With PBEsol, we obtain for CdHg3Te4 in P-43m a mixing energy relative to CdTe and HgTe in the F-43m structure of 3.265 meV per atom.

With r2SCAN, we obtain for Cd3HgTe4 in P-43m a mixing energy relative to CdTe and HgTe in the F-43m structure of 3.434 meV per atom.